Computed values

Q: What does r²SCAN give for Sc on Hf's site next to Ti on Hf's site in HfZrO4 [Pc] (an ordered alloy)?
A: The binding energy of the complex ((Sc(Hf)-Ti(Hf)) (q = 0) formed from Sc(Hf) (q = 0) + Ti(Hf) (q = 0), > 0 is attractive) is 0.12 eV, the binding energy of the complex ((Sc(Hf)-Ti(Hf)) (q = -1) formed from Sc(Hf) (q = -1) + Ti(Hf) (q = 0), > 0 is attractive) is 0.07 eV, the binding energy of the complex ((Sc(Hf)-Ti(Hf)) (q = -2) formed from Sc(Hf) (q = -1) + Ti(Hf) (q = -1), > 0 is attractive) is -0.12 eV and the binding energy of the complex ((Sc(Hf)-Ti(Hf)) (q = -3) formed from Sc(Hf) (q = -1) + Ti(Hf) (q = -2), > 0 is attractive) is -0.24 eV.

Task: estimate the HSE06 result for the Sn–vacancy complex (Sn(Zn)–V(Zn)) in wurtzite zinc(II) oxide [P63mc].
Answer: binding energy of the complex ((Sn(Zn)-V(Zn)) (q = +2) formed from Sn(Zn) (q = +2) + V(Zn) (q = 0), > 0 is attractive) 0.91 eV, binding energy of the complex ((Sn(Zn)-V(Zn)) (q = +1) formed from Sn(Zn) (q = +2) + V(Zn) (q = -1), > 0 is attractive) 1.59 eV and binding energy of the complex ((Sn(Zn)-V(Zn)) (q = 0) formed from Sn(Zn) (q = +2) + V(Zn) (q = -2), > 0 is attractive) 2.21 eV

Task: estimate the PBE0 result for Be on Ga's site next to a vacancy of O in β-Ga2O3 [C2/m].
Answer: binding energy of the complex ((Be(Ga)-V(O)) (q = +1) formed from Be(Ga) (q = -1) + V(O) (q = +2), > 0 is attractive) 1.88 eV and binding energy of the complex ((Be(Ga)-V(O)) (q = -1) formed from Be(Ga) (q = -1) + V(O) (q = 0), > 0 is attractive) 0.26 eV

Task: estimate the HSE06 result for the Sc–Sc complex (Sc(Hf)–Sc(Hf)) in monoclinic hafnium dioxide.
Answer: binding energy of the complex (EF at midgap, > 0 is attractive) -0.18 eV, binding energy of the complex (EF at the CBM, > 0 is attractive) -0.18 eV and binding energy of the complex (neutral pair from neutral constituents, > 0 is attractive) 1.21 eV

Q: What does HSE06 give for Ga on Si's site next to Sn on Si's site in diamond cubic Si [Fd-3m]?
A: The binding energy of the complex ((Ga(Si)-Sn(Si)) (q = 0) formed from Ga(Si) (q = -1) + Sn(Si) (q = 0) + h⁺, > 0 is attractive) is 0.17 eV and the binding energy of the complex ((Ga(Si)-Sn(Si)) (q = -1) formed from Ga(Si) (q = -1) + Sn(Si) (q = 0), > 0 is attractive) is -0.03 eV.

Q: What does r²SCAN give for the Al–vacancy complex (Al(Si)–V(C)) in 4H-silicon carbide?
A: The binding energy of the complex ((Al(Si)-V(C)) (q = +1) formed from Al(Si) (q = -1) + V(C) (q = +2), > 0 is attractive) is 1.57 eV, the binding energy of the complex ((Al(Si)-V(C)) (q = 0) formed from Al(Si) (q = -1) + V(C) (q = +1), > 0 is attractive) is 1.22 eV, the binding energy of the complex ((Al(Si)-V(C)) (q = -1) formed from Al(Si) (q = -1) + V(C) (q = 0), > 0 is attractive) is 0.58 eV and the binding energy of the complex ((Al(Si)-V(C)) (q = -2) formed from Al(Si) (q = -1) + V(C) (q = -1), > 0 is attractive) is 0.25 eV.

Q: What does r²SCAN give for the Al–N complex (Al(Zr)–N(O)) in monoclinic zirconium oxide (remark: the host may rearrange around Al_Zr–N_O(0))?
A: The binding energy of the complex ((Al(Zr)-N(O)) (q = 0) formed from Al(Zr) (q = -1) + N(O) (q = +1), > 0 is attractive) is 1.21 eV.

Task: estimate the PBE0 result for the Na–vacancy complex (Na(Ca)–V(Ca)) in fluorite calcium fluoride (remark: Na_Ca–v_Ca(-3) may not be converged).
Answer: binding energy of the complex ((Na(Ca)-V(Ca)) (q = -3) formed from Na(Ca) (q = -1) + V(Ca) (q = -2), > 0 is attractive) -1.03 eV

Task: estimate the HSE06 result for Sn on Ge's site next to interstitial F in zinc-blende SiGe [F-43m] (an ordered alloy) (remark: Sn_Ge(0) can rearrange into a lower defect; F_i(+1) can rearrange into a lower defect; F_i can rearrange into a lower defect).
Answer: binding energy of the complex (EF at the VBM, > 0 is attractive) 0.06 eV

Q: What does r²SCAN give for the As–C complex (As(B)–C(As)) in c-boron arsenide (remark: As_B–C_As(0) can rearrange into a lower defect; As_B–C_As can rearrange into a lower defect)?
A: The binding energy of the complex ((As(B)-C(As)) (q = 0) formed from As(B) (q = +1) + C(As) (q = -1), > 0 is attractive) is 1.57 eV.

Task: estimate the HSE06 result for the Sn–O complex (Sn(Ge)–O(i)) in diamond-cubic germanium [Fd-3m].
Answer: binding energy of the complex (EF at the VBM, > 0 is attractive) -0.07 eV, binding energy of the complex (EF at midgap, > 0 is attractive) -0.07 eV, binding energy of the complex (EF at the CBM, > 0 is attractive) -0.07 eV and binding energy of the complex (neutral pair from neutral constituents, > 0 is attractive) -0.07 eV

Task: estimate the HSE06 result for Ge on Si's site next to N on O's site in alpha-quartz SiO2 [P3221].
Answer: binding energy of the complex ((Ge(Si)-N(O)) (q = 0) formed from Ge(Si) (q = 0) + N(O) (q = 0), > 0 is attractive) 0.31 eV